Calculated properties

crystal & space group & system & functional & remark & result \\
\hline
adsorbed Cu cluster of size n = 6 on Si(111) whose top Si atoms each carry one H & - & before reaction with the surface & rev-vdW-DF2 & the same calculation in r2SCAN+rVV10 missed its lab check; a larger cell may hold a lower, longer shape; rests on an intact structure that is metastable against reacting with the surface & energy of the heaped or upright form less the flat-lying form -0.14 eV \\
Pt substituting for one Si atom at a depth of 0.4 Å in Si-terminated NbSi2(10-12) & - & - & rev-vdW-DF2 & - & Pt height above the topmost atoms of the clean surface -0.20 angstrom; shift of Pt from its lattice site 0.26 angstrom; nearest Pt–Si separation 2.56 angstrom; nearest Pt–Nb separation 2.70 angstrom; net Bader charge of Pt -0.97 e; maximum displacement of the host atoms 0.54 angstrom \\
LuAg4 & I4/m & r2SCAN structure & HSE06 + Boltzmann transport with a constant mean free path & the same calculation in r2SCAN missed its lab check & Hall carrier density at 295 K from the absolute value of the average Hall coefficient 2.96 ×10²² cm⁻³; Hall mobility per nm of mean free path at 295 K 1.35 cm²/(V s) \\
polar orthorhombic Hf0.5Zr0.5O2 (space group 29) with cation-site Gd at 18.8% and compensating O vacancies on 4.69% of the O sublattice & - & unstressed, disorder represented by a single Hf13Zr13Gd6O61 quasirandom cell & PBEsol & not checked against measurements; the polar phase is strongly distorted; a more distorted form of the stress-free polar phase is lower & unit-cell parameter a 5.243 angstrom; cell parameter b 5.132 angstrom; lattice parameter c 5.142 angstrom \\
first transition state in the aqueous cleavage of the Si-Si bond of SiH(OH)-Si on an edge of a ten-atom cage cut from silicon and capped with H, as on a (100) face (a cluster model of silicon) by HF & - & 3 further explicit waters, etchant at 1 mol/L, associative path; at this point: Si-F forms and 2 H transfers & ωB97M-V/SMD//B3LYP-D4 & - & Wiberg bond index (WBI) for the Si-Si bond to the departing group 0.90; net atomic charge of the silicon centre from intrinsic atomic orbitals 0.92 e; IAO partial charge of the leaving silicon atom -0.03 e; Si-F WBO (bond being formed) 0.31 \\
gas-phase dissociative ionization e⁻ + Ge(NHMe)(NEtMe) → Ge(NHMe) + NEtMe⁺ (rearranged) + 2 e⁻ & - & - & PBE0-D3(BJ)//ωB97X-D3(BJ) & not checked against measurements & reaction threshold energy from thermochemistry at 0 K 8.18 eV \\
H-covered 4H-SiC(11-20) & - & reaction NH2(g) + H* → NH3(g) (abstraction by a radical) at a surface Si atom, 1.07 nm² cell & ωB97M-V//r²SCAN+rVV10 & r2SCAN+rVV10 missed its lab check on barriers; no saddle was found & overall kinetic barrier for reaction and desorption (largest cumulative climb between any state and a later one) 0.22 eV \\
In2Pd8Se & P4/mmm & after r2SCAN structural relaxation & PBEsol + Boltzmann transport with a constant mean free path & not checked against measurements & orbital MR (B ⊥ I, Bλ = 100 T nm, three-axis average) 1.6 %; orbital MR (B ⊥ I, Bλ = 1000 T nm, three-axis average) 41 %; longitudinal orbital MR (three-axis average, field × mean free path = 100 T nm) 0.70 %; longitudinal orbital MR (three-axis average, field × mean free path = 1000 T nm) 17 % \\
α-quartz SiO2(10-10) with 7.6 vicinal silanols per nm² & - & etch step (*O)3Si(OH) + HCl(g) → (*O)3SiCl + H2O(g) (HCl replacing OH), 1.31 nm² cell & transition-state theory on rev-vdW-DF2//r²SCAN+rVV10 & r2SCAN+rVV10 missed its lab check on barriers & log10 of the rate of passage through the TS in s⁻¹ per free site from the gas-phase reactant at 1 Torr and 25 °C -16.5; log10 of the rate of passage through the TS in s⁻¹ per free site from the gas-phase reactant at 1 Torr and 250 °C -8.6; log10 of the rate of passage through the TS in s⁻¹ per free site from the gas-phase reactant at 1 Torr and 600 °C -4.3; decadic logarithm of the barrier-crossing rate constant in s⁻¹ from the adsorbed state at 25 °C -12.2; decadic logarithm of the barrier-crossing rate constant in s⁻¹ from the adsorbed state at 250 °C -1.9; decadic logarithm of the barrier-crossing rate constant in s⁻¹ from the adsorbed state at 600 °C 3.6 \\
amorphous indium gallium zinc oxide with an atomic ratio of In:Ga:Zn = 2:2:1 & - & Ga atom (neighbours O at 1.82, 1.84, 1.85 and 1.87 Å; nearest metal Ga at 3.16 Å), defect-free quenched configuration #3 & r²SCAN ΔSCF & not checked against measurements; a learned potential made the glass & XPS chemical shift ΔE_b of the Ga 2p level relative to its mean in the defect-free film -0.16 eV \\
pair of neutral Tc and Lu atoms in vacuum & - & lowest state identified, atoms colliding head-on, vs. initial relative kinetic energy & scalar-relativistic ωB97M-V & not checked against measurements & distance of closest approach r_0 at E = 1000 eV 0.702 angstrom; distance of closest approach r_0 at E = 3000 eV 0.520 angstrom \\
reaction Ru(CH3)Cp(CO)2* → Ru(cyclo[CCHCHCHCH])(CH3)(CO)2* + H* on Ru(0001) & - & - & rev-vdW-DF2 & this method puts whole depositions too far uphill & ΔE_rxn (species adsorbed separately) -1.48 eV \\
gaseous Sn(CH2tBu)Cl3 & - & name: trichloro(neopentyl)tin & ωB97M-V//ωB97X-D3(BJ) & not checked against measurements & VIE 10.47 eV; electron affinity at the fixed neutral geometry 0.17 eV; adiabatic electron affinity (AEA) 1.71 eV; negative-ion vertical detachment energy 3.26 eV \\
Si3Ge (space group P-4m2) with 12.5% of the Ge atoms replaced by Al (1.5×10²¹ cm⁻³) & - & ordered alloy, periodically repeated neutral dopants, lattice constants fixed at the undoped r2SCAN values, no SOC & r2SCAN & the same calculation in HSE06 missed its lab check & calculated doped-minus-undoped band gap difference using the host-like band edges -0.047 eV \\
dissociative (e,2e) reaction of gas-phase C2F5COF leading to neutral CF3CFCFO and the F⁺ ion & - & parent molecule: pentafluoropropionyl fluoride & r²SCAN-D4//ωB97X-D3(BJ) & - & reaction threshold energy from thermochemistry at 0 K 21.91 eV \\
reaction chd* → cyclo[CH2CHCHCHCHCH]* + H* on Si-terminated C54-TiSi2(111) & - & chd: 1,3-cyclohexadiene & harmonic transition-state theory on RPBE//rev-vdW-DF2 & the reactant is unbound in this method, so this means little & log₁₀ of the forward rate constant k_f (s⁻¹) at 200 °C 7.3; log₁₀ of the forward rate constant k_f (s⁻¹) at 300 °C 8.5; log₁₀ of the forward rate constant k_f (s⁻¹) at 400 °C 9.3 \\
Si nitride Si-N bond cleavage by HF + H3O⁺ (Si(NH2)(OH)2-NH2 cluster, water as solvent) & - & extra explicit H2O: 3, etchant: 1 mol/L, preassociated, mechanism: associative & LC-ωPBE-D3(BJ)/SMD//B3LYP-D4 & this method missed its lab check & G(reactant complex) − G(separated reactants) at 25 °C -23.4 kJ/mol; Gibbs free energy change at 25 °C from the separated reactants to transition state 1 (Si-O bond-forming step) -10.6 kJ/mol; Gibbs energy change from the separated reactants to the first intermediate (adduct) at 25 °C -40.8 kJ/mol; ΔG‡ of TS2 (2 H transfers) measured from the separated reactants at 25 °C -31.6 kJ/mol; Gibbs energy ΔG of the 2nd intermediate (addition complex) relative to the infinitely separated reactants at 25 °C -90.7 kJ/mol; G_rel of TS3 (forming Si···F bond, 3 H transfers, zero at separated reactants, 25 °C) -45.3 kJ/mol \\
amorphous InGaZnO4 (cooled at 3 K/ps) & - & O atom (bonded to 2 In and 2 Ga; 3.39 Å from the defect) at an O vacancy (charge 0; the missing O was bonded to 1 In, 1 Ga and 2 Zn; nearest metals Ga at 1.5 Å, Zn at 1.5 Å, In at 2.2 Å, Zn at 2.5 Å and Zn at 3.6 Å) & r2SCAN & such values missed their lab check; a learned potential made the glass & C_Q(¹⁷O) -1.83 MHz; electric field gradient asymmetry parameter 0.85 \\
O vacancy in the vicinity of the a-In2O3/a-HfO2 interface & - & 0.5 Å into the amorphous In2O3 from interface 2, total charge +1, reaction: H in the O vacancy → the vacancy + H on a nearby anion & r²SCAN + harmonic transition-state theory & one path at one site in one model; the products have a lower arrangement; only H's modes are counted; no tunnelling; not checked against measurements & H/D KIE for the reverse step at 125 °C 4.9; H/D KIE for the reverse step at 400 °C 2.6 \\
dissociative (e,2e) reaction of gas-phase SiFClBr leading to neutral SiClBr and the F⁺ ion & - & - & ωB97M-V//ωB97X-D3(BJ) & not checked against measurements & reaction threshold energy from thermochemistry at 0 K 21.92 eV \\
amorphous In-Ga-Zn oxide (In:Ga:Zn = 3:1:1) & - & O atom (neighbours In at 2.13 Å (which has 5 O), Ga at 2.16 Å (5 O), In at 2.22 Å (5 O), In at 2.27 Å (5 O)), defect-free, quenched sample 2, 1 eV broadening, energy scale calibrated to ZnO's measured peak & r²SCAN with half a core hole & not checked against measurements; a learned potential made the glass & O K-edge absorption intensity at the top of peak 1 of 3 (as a cross section) 1.36 Mb; absolute height of the 2nd of 3 peaks in the oxygen K-edge absorption spectrum 0.68 Mb; photoabsorption cross-section σ at the 3rd of 3 O K-edge peaks 0.96 Mb \\
zinc blende gallium arsenide & - & Ga vacancy (V(Ga)), overall spin moment 1 μB when the defect charge is -2, 0 μB when it is -3 & HSE06 & from an extrapolated curve; such barriers missed their lab check, and real ones can be far lower & activation barrier for capture of an electron at charge -2, Marcus model 0.23 eV; classical hole trapping barrier from configuration-coordinate potential energy curves, defect charge -3 before capture 0.67 eV; hole capture barrier from Marcus theory (initial charge state -3) 0.34 eV \\
clean monoclinic HfO2(-111) surface & - & ligand transfer O* + NbCl5 → O-NbCl4* + Cl*, which hands Cl to a top Hf atom (originally bonded to 6 O), 1.31 nm² supercell & rev-vdW-DF2//r²SCAN+rVV10 & not checked against measurements; a higher saddle may lie on the way & energy barrier from the adsorbed state 0.39 eV; transition-state energy relative to the separated reactants -2.50 eV; reverse activation energy 0.53 eV \\
a 6-atom Co cluster on Cu(100) & - & unreacted with the surface & r²SCAN+rVV10 & this method missed its lab check & energy of the heaped or upright form less the flat-lying form 0.40 eV \\